First-principles data

## dication [Mn(HO2)(H2O)5]²⁺ in water, octahedral, quintet, ligand bound by 1 O, protonated at O; ligand, in any protonation state: peroxide
ωB97M-V/SMD//B3LYP-D4 with no outer waters results
remark: spin-contaminated
ligand O–Mn Wiberg bond order: 0.69
lowest Mn–OH2 Wiberg bond index: 0.19
largest Mn–water Wiberg bond order: 0.23